Computed values

formula; space group; theory; result
CaSiF6 (calcium hexafluorosilicate); No. 148; r2SCAN; volume 13.5 Å³ per atom
Cd2I3; No. 164; a fit to the RPA's screening (on r2SCAN's bands); inverse range of the screening 1.17 Å⁻¹